Simulation summary

| formula | system | theory | remark | binding energy offset of the ruthenium 3d5/2 photoemission peak from the substrate's own peak [eV] |
|---|---|---|---|---|
| bare RuAl(110) | Ru atom (in O3Ru; bonded to 3 O, and to 2 Ru of the surface) of reacted RuO4 (split into O2Ru (on Al and Ru) and 2 × O (on Al and Ru)), coverage 1.00 per nm² | RPBE ΔSCF on r2SCAN+rVV10 geometries | its lab check passed, but had no case like this; other products may be lower; less sure for a transition metal in a compound | 2.09 |